Calculated properties

CC(O)CC(O)O adsorbed on Ir(100) was studied in rev-vdW-DF2, where its sum of net atomic Bader charges over the adsorbate equals -1.08 e, its ΔΦ upon adsorption (1 adsorbate per 1.19 nm²) equals 0.77 eV and its highest adsorbate normal-mode frequency (harmonic approximation) equals 1764 1/cm. Ti(N(CH3)2)4 adsorbed on Si-terminated C54-TiSi2(111) precovered with 5.5 I per nm² (slab area 1.82 × 10⁻¹⁴ cm² per cell) was studied in rev-vdW-DF2, where its sum of net atomic Bader charges over the adsorbate equals 0.09 e, its ΔΦ_ads equals -0.45 eV and its highest adsorbate normal-mode frequency (harmonic approximation) equals 3014 1/cm.